CaI2 on ZrS3 by r2SCAN+rVV10 with HSE06 band edges (remark: this method failed a lab check: barrier for holes) => hole barrier from the bottom layer into the top layer 0.460 eV
Pbam Ti9Se2(010) on Pnma BaBr2(100) by r2SCAN+rVV10 with HSE06 band edges (remark: this method failed a lab check: a barrier's change between two metals on one substrate) => Schottky barrier to the conduction band 1.22 eV, Schottky barrier to the valence band 3.97 eV
Fm-3m Co2FeSi(111) on Ccce AuSn4(001) by r2SCAN+rVV10 => shortest nearest-neighbor distance across the interface 2.56 angstrom
Pna21 MgGeN2(010) on I-4 Cu2ZnSnS4(001), fit 3 by r2SCAN+rVV10 with HSE06 band edges => hole barrier from the film into the substrate -1.33 eV, electron barrier from the substrate into the film 1.51 eV
(001) tetragonal Er2Ga2Mg surface (P4/mbm) by r2SCAN => specific surface energy 1.47 J m-2
R-3m Pt2Te3(0001) on P63/mmc MoSe2(0001) by r2SCAN+rVV10 => shortest nearest-neighbor distance across the interface 3.69 angstrom, interfacial dipole -0.0750 eV
cubic Pt(110)/tetragonal SrAu2O4(110) by r2SCAN+rVV10 (remark: this method failed a lab check: work of separation) => work of separation W_sep 2.43 J m-2
P6/mmm HfB2(0001) on Fm-3m Ca(100), fit 3 by r2SCAN+rVV10 => work of separation W_sep 3.47 J m-2, shortest nearest-neighbor distance across the interface 2.54 angstrom, work function of the film minus that of the substrate 3.29 eV